Calculations on the (1 1 0) surface of diamond (carbon) (d_slab = 3.8 Å, hydrogen termination) with HSE06@PBE yield a valence band maximum below the vacuum level of 4.47 eV.
With PBE+D3(BJ), we obtain for a freestanding sheet of monoclinic molybdenum sulfoselenide (Pm) (1-layer) a valence band maximum below the vacuum level of 5.53 eV.
With DFT-PBEsol, we obtain for the (1 0 0) surface of α-LiNOSi (5.2 Å thick film) a valence band maximum below the vacuum level of 5.89 eV.
Calculations on a freestanding sheet of orthorhombic ordered W0.5Mo0.5O3 (Pmn2_1) (2 layers thick) with HSE06@PBE yield a valence band maximum below the vacuum level of 9.95 eV.
Calculations on the (001) surface of MgZr2O5 (Cmcm) (15.6 Å film) with HSE06@PBE yield a valence band maximum below the vacuum level of 6.61 eV.
With DFT (LDA), we obtain for the (0 1 0) surface of orthorhombic GeSc2SeTe3 (Imm2) (5.7 Å thick film) a valence band maximum below the vacuum level of 4.80 eV.
Calculations on the (1 1 1) surface of elemental silicon-I (d_slab = 15.7 Å, hydrogen termination) with DFT-PBE yield a valence band maximum below the vacuum level of 4.75 eV.
With WC, we obtain for the (100) surface of Al2PAs (Pmn21) (9.9 Å film) a valence band maximum below the vacuum level of 5.47 eV.